Relaxed structures from a DFT study of Fe on B's site at the As core of the 90° Shockley partial in BAs (F-43m)

They can include metastable forms and reference structures, such as a clean host or a free molecule. Learned potentials proposed many of the starting structures, and made any amorphous part.

The defect in the dipole's cell (As288B287Fe, net moment 3 μB), relaxed in r2SCAN:
576
Lattice="16.5858 -16.6472 0.0114 18.557 16.6472 -0.0169 0 0 13.5337" pbc="T T T"
As 17.347 -14.206 0.019
B 19.255 -13.494 0.022
As 13.292 -11.442 0.018
As 19.158 -11.423 0.015
B 15.243 -10.737 0.017
B 21.075 -10.702 0.01
As 15.207 -8.652 0.014
As 21.042 -8.649 0.008
B 17.164 -7.965 0.012
As 17.179 -5.889 0.012
As 22.986 -5.917 0.003
B 24.932 -5.261 0.019
B 7.256 -5.164 0.009
B 13.265 -5.17 0.008
B 19.141 -5.204 0.008
As 24.962 -3.21 0.031
As 7.191 -3.073 0.002
As 13.341 -3.085 0.008
As 19.218 -3.13 0.008
B 21.186 -2.454 -0.001
B 3.22 -2.429 0.023
B 15.354 -2.413 0.009
As 15.569 -0.339 0.022
B 0.998 0.353 0.029
B 17.552 0.351 0.003
As 17.783 2.423 0.008
As 6.495 2.489 0.005
As 12.063 2.554 0.023
B 25.736 3.001 0.028
B 19.769 3.116 0.004
B 13.998 3.178 0.009
As 25.84 5.133 0.023
As 14.075 5.228 0.009
As 19.883 5.192 0.006
B 16.018 5.903 0.005
B 21.865 5.875 0.008
B 27.829 5.902 0.002
As 10.251 7.978 -0.007
As 16.052 7.963 0.006
As 21.903 7.961 0.006
B 12.191 8.638 0.015
B 17.994 8.657 0.002
B 23.872 8.656 0.01
As 12.183 10.676 0.032
As 17.979 10.727 0
As 23.859 10.754 0.003
B 14.106 11.373 -0.004
B 19.917 11.43 0
As 19.843 13.506 0
B 15.957 14.161 -0.011
B 26.906 -2.579 0.11
As 2.997 -0.339 0.063
B 6.745 0.396 0.076
B 11.604 0.57 0.295
As 27.21 -0.582 0.422
B 9.951 0.565 0.991
As 29.51 -0.537 1.543
As 9.327 2.541 1.526
B 10.28 -5.12 1.65
As 10.304 -3.002 1.59
B 7.366 5.968 1.643
As 14.437 -14.222 1.708
B 16.356 -13.504 1.712
As 16.242 -11.43 1.708
As 22.043 -11.396 1.692
B 12.269 -10.74 1.708
B 18.177 -10.732 1.706
As 18.138 -8.66 1.703
As 12.254 -8.644 1.7
As 23.933 -8.649 1.678
B 20.078 -7.965 1.7
B 25.876 -8.003 1.695
B 8.285 -7.949 1.71
B 14.222 -7.95 1.706
As 25.874 -5.974 1.705
As 14.236 -5.863 1.706
As 20.09 -5.904 1.7
As 8.287 -5.829 1.697
B 16.216 -5.188 1.705
B 22.036 -5.228 1.696
As 22.094 -3.168 1.697
As 4.246 -3.103 1.717
As 16.294 -3.11 1.708
B 29.704 -2.571 1.695
B 24.036 -2.515 1.712
B 6.202 -2.363 1.729
B 12.386 -2.352 1.682
B 18.281 -2.426 1.7
As 18.473 -0.354 1.691
As 24.182 -0.449 1.68
B 20.471 0.339 1.668
B 33.247 0.336 1.681
B 14.692 0.365 1.725
As 14.895 2.441 1.703
As 20.725 2.41 1.691
As 3.65 2.455 1.707
Fe 28.746 2.931 1.668
B 16.856 3.125 1.701
B 22.753 3.075 1.694
B 5.527 3.196 1.687
B 11.179 3.305 1.684
As 16.961 5.197 1.698
As 22.848 5.167 1.698
As 11.203 5.309 1.693
As 28.827 5.267 1.703
B 24.849 5.838 1.718
B 13.142 5.935 1.698
B 18.923 5.89 1.697
As 13.159 7.971 1.705
As 18.964 7.965 1.696
As 24.874 7.958 1.703
B 15.09 8.655 1.697
B 20.923 8.661 1.696
As 15.074 10.71 1.696
As 20.911 10.745 1.695
B 16.999 11.411 1.693
B 22.865 11.457 1.696
As 16.929 13.475 1.686
B 18.838 14.195 1.69
As 18.63 16.287 1.695
B 27.805 -5.318 1.754
As 27.802 -3.289 1.798
As 12.728 -0.281 1.767
B 3.971 0.376 1.767
As 26.508 2.225 1.786
As 6.036 -0.265 1.866
B 26.095 0.226 1.929
As 9.847 -0.234 3.026
B 8.354 3.278 3.248
B 9.404 -2.296 3.291
As 32.309 -0.401 3.349
B 23.278 0.296 3.35
B 30.301 0.288 3.348
As 8.332 5.3 3.313
As 17.35 -14.205 3.406
B 19.257 -13.49 3.406
As 13.289 -11.445 3.396
As 19.157 -11.425 3.398
B 15.242 -10.74 3.398
B 21.076 -10.72 3.391
As 15.207 -8.656 3.395
As 21.038 -8.665 3.389
As 9.265 -8.646 3.417
B 17.164 -7.968 3.395
B 22.97 -7.983 3.376
B 11.249 -7.943 3.389
As 17.18 -5.892 3.394
As 22.97 -5.945 3.386
As 11.258 -5.826 3.371
B 24.911 -5.321 3.391
B 13.254 -5.155 3.399
B 19.14 -5.205 3.392
B 7.307 -5.104 3.4
As 24.92 -3.303 3.396
As 30.645 -3.208 3.405
As 13.309 -3.06 3.407
As 19.216 -3.133 3.391
As 7.297 -2.969 3.393
B 21.177 -2.451 3.387
B 3.202 -2.433 3.401
B 15.338 -2.406 3.404
As 21.332 -0.375 3.375
As 2.979 -0.341 3.415
As 15.55 -0.333 3.44
B 1.006 0.355 3.391
B 11.789 0.397 3.442
B 17.558 0.352 3.41
As 17.788 2.424 3.394
As 23.656 2.366 3.438
As 12.026 2.483 3.372
As 6.473 2.557 3.393
B 13.974 3.143 3.391
B 19.776 3.114 3.388
B 31.994 3.117 3.404
As 25.834 5.128 3.429
As 14.062 5.208 3.389
As 19.888 5.193 3.388
B 16.01 5.89 3.389
B 21.872 5.878 3.389
B 27.828 5.9 3.404
B 10.252 5.97 3.376
As 10.252 7.994 3.387
As 16.047 7.954 3.387
As 21.912 7.971 3.387
B 12.195 8.638 3.401
B 17.99 8.652 3.388
B 23.887 8.675 3.391
As 12.19 10.671 3.42
As 17.975 10.722 3.385
As 23.886 10.787 3.385
B 14.104 11.384 3.394
B 19.911 11.425 3.385
As 19.834 13.5 3.381
B 15.951 14.168 3.377
B 26.82 -2.598 3.507
As 30.1 2.338 3.459
B 25.714 2.996 3.49
B 6.925 0.563 3.691
As 26.494 -0.6 3.807
B 8.57 0.557 4.399
As 24.215 -0.57 4.93
As 9.192 2.523 4.926
As 10.292 -3.001 5.041
B 7.374 5.956 5.03
As 14.445 -14.216 5.103
B 16.363 -13.504 5.106
As 16.242 -11.431 5.093
As 22.04 -11.388 5.091
B 12.285 -10.748 5.086
B 18.177 -10.733 5.091
As 12.253 -8.652 5.079
As 18.136 -8.663 5.087
As 23.936 -8.652 5.065
B 14.222 -7.958 5.085
B 20.075 -7.972 5.082
B 25.874 -7.988 5.087
B 8.281 -7.942 5.101
As 25.872 -5.958 5.096
As 14.237 -5.871 5.084
As 20.085 -5.912 5.083
As 8.285 -5.83 5.093
B 27.808 -5.308 5.123
B 16.217 -5.193 5.085
B 22.028 -5.244 5.077
B 10.274 -5.12 5.068
As 22.076 -3.195 5.078
As 4.226 -3.121 5.086
As 16.301 -3.117 5.087
B 24.015 -2.583 5.074
B 29.66 -2.515 5.088
B 6.161 -2.366 5.083
B 18.287 -2.427 5.084
B 12.337 -2.346 5.12
As 18.484 -0.353 5.094
As 29.485 -0.424 5.055
B 20.459 0.344 5.076
B 33.244 0.344 5.05
B 3.851 0.373 5.121
B 14.574 0.372 5.145
As 26.981 2.347 5.145
As 14.88 2.44 5.092
As 20.705 2.417 5.093
As 3.646 2.461 5.089
B 16.851 3.121 5.084
B 22.707 3.096 5.099
B 28.966 3.088 5.091
B 5.531 3.216 5.09
B 11.129 3.178 5.059
As 11.176 5.237 5.063
As 16.959 5.195 5.082
As 22.838 5.18 5.088
As 28.881 5.181 5.072
B 13.12 5.901 5.081
B 18.923 5.885 5.08
B 24.84 5.856 5.098
As 13.147 7.951 5.088
As 18.963 7.961 5.079
As 24.869 7.968 5.088
B 15.085 8.638 5.079
B 20.922 8.655 5.079
As 15.075 10.692 5.077
As 20.907 10.738 5.076
B 16.996 11.412 5.076
B 22.858 11.444 5.076
As 16.93 13.483 5.072
B 18.843 14.197 5.073
As 18.645 16.289 5.064
As 27.795 -3.278 5.158
As 5.802 -0.284 5.172
As 12.496 -0.258 5.241
B 27.53 0.307 5.31
As 8.676 -0.264 6.404
B 9.138 -2.326 6.666
As 21.422 -0.38 6.73
As 32.362 -0.377 6.745
B 23.475 0.303 6.701
B 30.416 0.303 6.713
As 23.743 2.372 6.744
B 8.353 3.258 6.659
As 8.324 5.285 6.716
As 17.351 -14.204 6.795
B 19.26 -13.493 6.793
As 13.291 -11.442 6.782
As 19.16 -11.422 6.783
B 15.244 -10.738 6.784
B 21.076 -10.701 6.777
As 9.28 -8.674 6.784
As 15.205 -8.655 6.78
As 21.043 -8.648 6.775
B 11.256 -7.962 6.769
B 17.163 -7.966 6.779
B 22.979 -7.964 6.76
As 11.271 -5.853 6.751
As 17.179 -5.889 6.779
As 22.987 -5.916 6.77
B 24.933 -5.26 6.786
B 7.256 -5.161 6.781
B 13.263 -5.174 6.775
B 19.142 -5.203 6.776
As 24.963 -3.209 6.796
As 30.643 -3.229 6.761
As 7.19 -3.072 6.772
As 13.34 -3.087 6.776
As 19.221 -3.129 6.776
B 21.192 -2.451 6.768
B 3.219 -2.429 6.791
B 15.353 -2.415 6.777
As 2.997 -0.338 6.832
As 15.568 -0.341 6.79
B 0.999 0.355 6.801
B 6.746 0.396 6.843
B 17.55 0.35 6.773
As 17.78 2.423 6.78
As 30.002 2.376 6.785
As 6.497 2.49 6.771
As 12.062 2.554 6.79
B 25.825 3.012 6.795
B 19.764 3.117 6.779
B 31.949 3.127 6.773
B 13.997 3.178 6.776
As 25.848 5.132 6.78
As 14.074 5.228 6.776
As 19.883 5.192 6.776
B 27.842 5.845 6.767
B 10.251 5.947 6.752
B 16.017 5.903 6.772
B 21.867 5.876 6.778
As 10.251 7.978 6.76
As 16.052 7.963 6.772
As 21.903 7.962 6.775
B 12.191 8.637 6.781
B 17.993 8.658 6.77
B 23.873 8.655 6.779
As 12.183 10.676 6.798
As 17.978 10.728 6.768
As 23.859 10.753 6.772
B 14.106 11.371 6.762
B 19.916 11.431 6.769
As 19.841 13.508 6.768
B 15.944 14.177 6.757
B 26.906 -2.582 6.874
B 11.604 0.57 7.062
As 27.215 -0.586 7.172
B 9.951 0.566 7.758
As 29.494 -0.557 8.308
As 9.327 2.541 8.292
As 23.934 -8.648 8.445
B 10.28 -5.123 8.417
As 10.304 -3.005 8.357
B 12.385 -2.353 8.449
As 24.235 -0.408 8.449
B 20.476 0.34 8.434
B 33.237 0.346 8.449
B 7.368 5.968 8.409
As 14.417 -14.215 8.476
B 16.347 -13.5 8.479
As 16.242 -11.428 8.475
As 22.045 -11.395 8.459
B 12.26 -10.784 8.474
B 18.178 -10.73 8.473
As 12.237 -8.671 8.467
As 18.139 -8.658 8.469
B 8.291 -7.963 8.477
B 14.212 -7.969 8.473
B 20.081 -7.962 8.467
B 25.876 -8.003 8.462
As 25.874 -5.975 8.472
As 14.229 -5.874 8.473
As 20.095 -5.898 8.467
As 8.29 -5.835 8.465
B 27.805 -5.32 8.521
B 16.212 -5.194 8.472
B 22.045 -5.219 8.463
As 22.11 -3.153 8.464
As 4.247 -3.102 8.484
As 16.292 -3.114 8.475
B 29.703 -2.584 8.461
B 24.062 -2.492 8.481
B 6.202 -2.36 8.495
B 18.281 -2.428 8.467
As 18.475 -0.354 8.458
As 12.726 -0.282 8.534
B 3.974 0.377 8.534
B 14.69 0.365 8.492
As 26.736 2.315 8.543
As 14.892 2.441 8.47
As 20.734 2.409 8.457
As 3.657 2.456 8.473
B 28.875 2.983 8.469
B 16.851 3.126 8.469
B 22.774 3.073 8.46
B 5.532 3.198 8.453
B 11.179 3.306 8.451
As 28.829 5.12 8.463
As 16.959 5.197 8.465
As 22.856 5.165 8.464
As 11.203 5.309 8.46
B 24.86 5.831 8.484
B 13.141 5.935 8.465
B 18.921 5.891 8.464
As 13.158 7.971 8.472
As 18.963 7.965 8.463
As 24.877 7.953 8.47
B 15.09 8.654 8.464
B 20.922 8.662 8.463
As 15.074 10.708 8.463
As 20.911 10.745 8.462
B 16.995 11.417 8.459
B 22.864 11.457 8.463
As 16.922 13.485 8.452
B 18.833 14.199 8.457
As 18.624 16.29 8.463
As 27.798 -3.291 8.565
As 6.038 -0.264 8.633
B 26.193 0.283 8.704
As 9.847 -0.235 9.793
B 8.356 3.278 10.015
B 22.971 -7.981 10.143
As 11.257 -5.833 10.136
B 9.403 -2.296 10.057
As 21.345 -0.372 10.137
As 32.286 -0.385 10.109
B 23.298 0.303 10.111
B 30.239 0.307 10.08
As 29.97 2.382 10.137
As 12.025 2.483 10.139
B 19.773 3.114 10.148
B 31.938 3.115 10.146
As 8.332 5.3 10.08
B 10.252 5.97 10.144
As 17.974 10.723 10.149
As 19.833 13.5 10.145
B 15.941 14.177 10.143
As 17.357 -14.203 10.163
B 19.262 -13.489 10.167
As 13.286 -11.45 10.166
As 19.159 -11.423 10.164
B 15.241 -10.744 10.164
B 21.077 -10.719 10.157
As 9.279 -8.68 10.168
As 15.205 -8.661 10.163
As 21.04 -8.663 10.156
B 11.25 -7.953 10.155
B 17.163 -7.969 10.161
As 17.18 -5.893 10.16
As 22.973 -5.942 10.153
B 24.914 -5.317 10.158
B 13.252 -5.159 10.165
B 19.141 -5.203 10.158
B 7.307 -5.102 10.162
As 24.927 -3.298 10.164
As 30.643 -3.215 10.171
As 13.308 -3.063 10.173
As 19.22 -3.132 10.156
As 7.297 -2.968 10.157
B 3.202 -2.433 10.166
B 15.337 -2.408 10.17
B 21.183 -2.447 10.152
As 2.98 -0.341 10.179
As 15.548 -0.334 10.205
B 1.008 0.356 10.154
B 11.788 0.397 10.208
B 17.556 0.351 10.174
As 17.786 2.424 10.156
As 23.706 2.363 10.182
As 6.475 2.558 10.161
B 13.972 3.143 10.158
As 25.844 5.126 10.206
As 14.061 5.208 10.156
As 19.888 5.193 10.152
B 27.843 5.836 10.171
B 16.009 5.89 10.156
B 21.874 5.878 10.153
As 10.252 7.993 10.154
As 16.046 7.954 10.154
As 21.912 7.971 10.151
B 12.195 8.638 10.168
B 17.989 8.652 10.153
B 23.888 8.673 10.156
As 12.189 10.669 10.188
As 23.887 10.786 10.15
B 14.104 11.379 10.16
B 19.91 11.426 10.15
B 26.824 -2.594 10.275
B 25.817 3.006 10.253
B 6.926 0.563 10.458
As 26.514 -0.589 10.582
B 8.57 0.557 11.166
As 24.218 -0.565 11.698
As 9.192 2.523 11.694
As 14.45 -14.218 11.839
B 16.366 -13.505 11.846
As 12.253 -8.652 11.848
As 23.937 -8.652 11.832
B 20.076 -7.971 11.848
B 8.281 -7.944 11.85
As 20.086 -5.911 11.849
As 8.286 -5.831 11.847
B 22.03 -5.242 11.844
B 10.273 -5.121 11.832
As 22.078 -3.193 11.844
As 10.292 -3.002 11.806
B 24.019 -2.579 11.841
B 29.659 -2.521 11.847
B 6.161 -2.366 11.848
B 18.287 -2.427 11.848
As 29.481 -0.435 11.812
B 20.459 0.344 11.834
B 33.245 0.341 11.808
As 20.707 2.416 11.842
B 16.852 3.121 11.848
B 22.712 3.094 11.838
B 11.129 3.178 11.826
As 11.176 5.237 11.83
As 16.959 5.195 11.847
As 22.839 5.179 11.849
B 13.12 5.901 11.848
B 18.923 5.885 11.845
B 7.373 5.955 11.797
As 18.964 7.961 11.844
B 15.085 8.637 11.846
B 20.922 8.655 11.844
As 15.075 10.692 11.844
As 20.907 10.737 11.841
B 16.997 11.41 11.839
B 22.858 11.444 11.841
As 16.931 13.48 11.833
B 18.844 14.196 11.837
As 18.646 16.288 11.822
As 16.242 -11.431 11.857
As 22.04 -11.388 11.857
B 12.285 -10.749 11.858
B 18.177 -10.733 11.856
As 18.136 -8.663 11.854
B 14.222 -7.959 11.853
B 25.873 -7.988 11.854
As 25.872 -5.958 11.863
As 14.237 -5.872 11.85
B 27.807 -5.309 11.891
B 16.217 -5.193 11.851
As 27.794 -3.279 11.928
As 4.226 -3.121 11.851
As 16.301 -3.117 11.852
B 12.337 -2.346 11.886
As 18.484 -0.353 11.855
As 5.802 -0.284 11.938
B 3.851 0.373 11.886
B 14.574 0.372 11.911
As 14.88 2.44 11.857
As 3.646 2.461 11.853
B 28.971 3.083 11.867
B 5.53 3.216 11.856
As 28.883 5.177 11.867
B 24.841 5.856 11.872
As 13.147 7.95 11.855
As 24.869 7.967 11.853
As 12.496 -0.258 12.007
As 26.984 2.347 11.954
B 27.532 0.305 12.101
As 8.676 -0.264 13.171
B 9.138 -2.327 13.432
B 30.464 0.259 13.439
B 8.351 3.257 13.426
As 9.268 -8.645 13.536
B 11.255 -7.954 13.535
B 22.978 -7.965 13.526
As 11.271 -5.848 13.517
As 30.646 -3.225 13.528
As 21.41 -0.383 13.492
As 32.387 -0.405 13.506
B 23.453 0.299 13.465
As 30.146 2.304 13.455
As 23.698 2.373 13.493
B 32.012 3.123 13.509
As 8.323 5.284 13.483
B 10.251 5.947 13.519
